Calculated properties

Formula  Case  Method  Remark  Minimum He ion energy needed to transfer the threshold recoil energy [eV]  Minimum Ne ion energy needed to transfer the threshold recoil energy [eV]  Minimum Ar ion energy needed to transfer the threshold recoil energy [eV]  Minimum Kr ion energy needed to transfer the threshold recoil energy [eV]  Minimum Xe ion energy needed to transfer the threshold recoil energy [eV]  Electron beam energy at the knock-on threshold [keV]
initially clean Al(111) with 14.5 O atoms added per nm²  recoil ejection of O from the surface, oxygen at the very top of the slab, attached through 3 O–Al bonds, recoiling perpendicularly outward, 0 K, 0.83 nm² cell  r²SCAN molecular dynamics  this method missed its lab check on differences between elements' cohesive energies; from the kinematics of one elastic head-on hit from behind, so not a sputtering threshold  17.0  11.0  13.3  20.2  28.1  74.1
clean amorphous HfO2 surface  recoil ejection of Hf from the surface, Hf sitting 1.85 Å below the top atom, 5-fold coordinated to substrate O, kicked straight out along the normal, lateral cell area 1.19 nm², 0 K  r²SCAN molecular dynamics  not checked against measurements; may be off, as the trajectory didn't conserve energy well; a weaker kick sends it skimming sideways, and might free it in the end; a learned potential made the glass; from the kinematics of one elastic head-on hit from behind, so not a sputtering threshold  222  52.1  31.8  21.9  19.5  846